DFT results

At the r²SCAN+U level, Ra4YbMn3O12 (radium ytterbium manganese oxide) in R-3m shows a shortest Mn–O distance of 1.87 angstrom, a shortest Yb–O distance of 2.18 angstrom and a shortest Ra–O distance of 2.90 angstrom.
At the r²SCAN + spin-orbit coupling level, Mg2RuH6 (magnesium ruthenium hydride) in Fm-3m shows a SOC-induced valence-band spin splitting of 0.00 meV, a linear-in-k valence-band spin-splitting parameter of 0.00 eV Å, a conduction band spin-splitting energy of 0.00 meV and a spin-splitting parameter α of the conduction band of 0.00 eV Å.